DFT results

Formula	System	Method	Remark	Result
extra Co atom in organosilicate glass (SiCOH) with CH₂ as a quarter of its bridges	defect charge +1, energetically preferred site of each cell, arithmetic mean over cells	DFT (r2SCAN)	the glass is a bond-switching model	Bader charge of Co 0.80 e; net spin moment 2 μB
amorphous MgAl₂O₄ with one added Co atom	defect charge 0, energetically preferred site of each cell, arithmetic mean over cells	DFT (r2SCAN)	a learned potential made the glass	Bader charge of Co 0.12 e; net spin moment 2 μB
uncovered (0001) face of cobalt	surface Co atom (bonded to 9 Co, and to Zn of the adsorbate; level with the adsorbate-free surface's top heavy atom; one of 3 alike) beside the adsorbed product of the step ZnEt2 → ZnEt* + Et*, surface concentration Γ = 1.19 nm⁻²	r²SCAN on r²SCAN+rVV10 geometries	the product may have lower forms	Bader charge of Co (ground state) -0.10 e; Bader charge of Co (with the core hole, counting its charge) -0.18 e; local spin moment of Co (ground state) 1.77 μB; local spin moment of Co (with the core hole) 0.46 μB